## TiFeNiSi2 (I-4m2)
HSE06 hybrid DFT results
computed band-gap energy: 0.0 eV